{"compound": "Ag4MgZn2", "space_group": "I4/mmm, no. 139", "method": "r2SCAN", "interband ε2 (0.5 eV)": 56, "interband ε2 (0.75 eV)": 48, "interband ε2 (1 eV)": 30, "interband ε2 (1.25 eV)": 26, "interband ε2 (1.5 eV)": 27, "interband ε2 (2 eV)": 15}